First-principles data

We ran harmonic transition-state theory on r2SCAN+rVV10//rev-vdW-DF2 on the dissociation of adsorbed SiHCl3 into adsorbed SiCl3 and H on Ru(0001) (remark: the same calculation in rev-vdW-DF2 missed its lab check on barriers; it probably has a faster way to split; the saddle is mainly another motion than the bond's breaking) and found that its log10 of the forward rate constant in s⁻¹ (200 °C) is 10.2, its log10 of the forward rate constant in s⁻¹ (300 °C) is 10.6, its log10 of the forward rate constant in s⁻¹ (400 °C) is 10.8, its log10 of the backward rate constant in s⁻¹ (300 °C, per site at unit coverages) is -8.7 and its log10 of the reaction probability per collision from the gas (300 °C) is 0.0.
We ran harmonic transition-state theory on rev-vdW-DF2 on the reaction CH3N(CH2)CH2* → CH3N(CH)CH2* + H* on Mo(110) (remark: this method missed its lab check on barriers) and found that its log10 of the forward rate constant in s⁻¹ (200 °C) is 7.8, its log10 of the forward rate constant in s⁻¹ (300 °C) is 8.8, its log10 of the forward rate constant in s⁻¹ (400 °C) is 9.4 and its log10 of the backward rate constant in s⁻¹ (300 °C, per site at unit coverages) is 4.4.